Q: What does WC give for Ta3Nb in #63 (strained +3.38% in shear between [001] and [100])?
A: The density of states within about 0.2 eV of the Fermi energy is 1.363 states/eV per atom.

Task: estimate the PBEsol+U result for MgLu2S3 in P-3m1.
Answer: density of states within about 0.2 eV of the Fermi energy 0.252 states/eV per atom

Task: estimate the GGA-PBEsol result for ZrRuCoGe in #216.
Answer: density of states within about 0.2 eV of the Fermi energy 0.453 states/eV per atom, avg. Fermi velocity vF 2.896 10⁵ m/s, degree of spin polarisation around EF 75.59 %, Hill-averaged shear modulus GH 55.40 GPa, Young's modulus E in the Hill approximation 152.5 GPa and elastic tensor component C11 258.0 GPa

Task: estimate the DFT-LDA result for MgAu2Ga in #225 (at the lattice parameters of MgAu2Al).
Answer: density of states within about 0.2 eV of the Fermi energy 0.291 states/eV per atom

Task: estimate the GGA-PBEsol result for Fe3Co2Ga3 in #160 (P = 3 GPa).
Answer: density of states within about 0.2 eV of the Fermi energy 0.928 states/eV per atom and largest atomic spin magnetic moment 2.547 Bohr magnetons

Q: What does BLYP give for TiNbMo3Al3 in #25?
A: The density of states within about 0.2 eV of the Fermi energy is 0.704 states/eV per atom.

Q: What does GGA-PBEsol give for Pd2CuIn in #123?
A: The density of states within about 0.2 eV of the Fermi energy is 0.210 states/eV per atom.

Task: estimate the OFR2 result for Sc5SnS4 in I4/m (on the lattice of Sc5SnSe4).
Answer: density of states within about 0.2 eV of the Fermi energy 0.548 states/eV per atom

Q: What does HSE06 hybrid DFT give for LaRuPbSi in #11?
A: The density of states within about 0.2 eV of the Fermi energy is 0.294 states/eV per atom.

Q: What does GGA-PBEsol give for Mn3HgS2Se2 in #160?
A: The density of states within about 0.2 eV of the Fermi energy is 0.335 states/eV per atom, the degree of spin polarisation around EF is -61.97 % and the largest atomic spin magnetic moment is 4.307 Bohr magnetons.

Task: estimate the WC result for Ta3W in #71.
Answer: density of states within about 0.2 eV of the Fermi energy 0.941 states/eV per atom and avg. Fermi velocity vF 5.007 10⁵ m/s

Q: What does DFT-LDA give for LaTaP2 in #166?
A: The density of states within about 0.2 eV of the Fermi energy is 0.361 states/eV per atom and the avg. Fermi velocity vF is 4.496 10⁵ m/s.

Task: estimate the r2SCAN meta-GGA result for Ga2AsSb in #160 (biaxial ε∥ = +1%, (10-10) plane).
Answer: density of states within about 0.2 eV of the Fermi energy 0.019 states/eV per atom

Q: What does r2SCAN meta-GGA give for Cu2PbAs2 in #122?
A: The density of states within about 0.2 eV of the Fermi energy is 0.337 states/eV per atom.

Q: What does HISS give for Nb2NiAs in #11?
A: The density of states within about 0.2 eV of the Fermi energy is 0.393 states/eV per atom.

Task: estimate the r2SCAN meta-GGA result for SrMgPt4Sn2 in #166 (uniaxial strain ∥ [0001]: +1.5%).
Answer: density of states within about 0.2 eV of the Fermi energy 0.330 states/eV per atom, elastic strain energy 1.141 meV per atom and uniaxial tensile stress (negative in compression) 1.210 GPa

Task: estimate the r²SCAN+SOC result for Ga2AlN2As in #156.
Answer: density of states within about 0.2 eV of the Fermi energy 0.130 states/eV per atom

Task: estimate the DFT-LDA result for CoPdAs in #216.
Answer: density of states within about 0.2 eV of the Fermi energy 0.795 states/eV per atom, avg. Fermi velocity vF 3.185 10⁵ m/s, Hill-averaged shear modulus GH 21.52 GPa, Young's modulus E in the Hill approximation 62.24 GPa, ΔE relative to P4/nmm 240.6 meV per atom and Poisson's ratio (Hill) 0.446

Task: estimate the OFR2 result for AgCu8 in P-31m (remark: doubtful).
Answer: density of states within about 0.2 eV of the Fermi energy 0.268 states/eV per atom

Q: What does N12 give for Ag7Cu in R-3m (-3% biaxial strain in the (0001) plane)?
A: The density of states within about 0.2 eV of the Fermi energy is 0.260 states/eV per atom.

Task: estimate the r2SCAN meta-GGA result for Cr8Ni in #139.
Answer: density of states within about 0.2 eV of the Fermi energy 1.095 states/eV per atom

Q: What does GGA-PBEsol give for Ta7Ni in #200?
A: The density of states within about 0.2 eV of the Fermi energy is 1.224 states/eV per atom, the Hill-averaged shear modulus GH is 77.82 GPa, the Young's modulus E in the Hill approximation is 207.7 GPa, the elastic tensor component C11 is 338.9 GPa, the elastic tensor component C12 is 144.5 GPa and the elastic tensor component C44 is 67.04 GPa.

Task: estimate the GGA-PBEsol result for MoFe2B4 in #71 (biaxial ε∥ = +1%, (001) plane).
Answer: density of states within about 0.2 eV of the Fermi energy 0.539 states/eV per atom, degree of spin polarisation around EF -61.83 %, largest atomic spin magnetic moment 0.714 Bohr magnetons, elastic strain energy 3.109 meV per atom and mean biaxial stress (tension positive) 6.144 GPa

Q: What does v2-sregTM give for MnFePdNi5 in Amm2?
A: The density of states within about 0.2 eV of the Fermi energy is 0.588 states/eV per atom, the degree of spin polarisation around EF is -47.36 % and the largest atomic spin magnetic moment is 3.521 Bohr magnetons.

Q: What does mBEEF give for CrCo in Pnma?
A: The density of states within about 0.2 eV of the Fermi energy is 1.130 states/eV per atom and the ΔE relative to P4/mmm is 87.27 meV per atom.

Q: What does SCAN+rVV10 give for Hf5TeS3 in #8?
A: The density of states within about 0.2 eV of the Fermi energy is 0.472 states/eV per atom.

Q: What does r2SCAN meta-GGA give for TiAgF6 in #225?
A: The density of states within about 0.2 eV of the Fermi energy is 0.679 states/eV per atom.

Task: estimate the HSE12s+SOC result for TaSi2 in Cmcm (on the lattice of ZrSi2).
Answer: density of states within about 0.2 eV of the Fermi energy 0.368 states/eV per atom

Q: What does GGA-PBEsol give for MgZrHg in #129?
A: The density of states within about 0.2 eV of the Fermi energy is 0.594 states/eV per atom, the Young's modulus E in the Hill approximation is 102.5 GPa, the elastic tensor component C11 is 138.7 GPa, the elastic tensor component C12 is 42.90 GPa, the elastic tensor component C13 is 73.24 GPa and the elastic tensor component C33 is 111.0 GPa.

Q: What does HSE03 give for Au5Cu3 in #107?
A: The density of states within about 0.2 eV of the Fermi energy is 0.249 states/eV per atom.

Q: What does HSE06 hybrid DFT give for HfSnS3Te in #156?
A: The density of states within about 0.2 eV of the Fermi energy is 0.140 states/eV per atom.

Q: What does PBEsol+SOC give for MgTi4Ag2Zn in #166?
A: The density of states within about 0.2 eV of the Fermi energy is 0.963 states/eV per atom, the largest atomic spin magnetic moment is 0.822 Bohr magnetons and the maximum absolute site-resolved orbital moment m_orb is 0.014 Bohr magnetons.